- NaSr3TaAs4 in C2: DFT-PBE magnetic moment 0.00 μB per atom
- rhombohedral Li$_{2}$Fe$_{3}$Te$_{2}$O$_{12}$ in R-3, #148: r2SCAN+U magnetic moment 0.00 μB per atom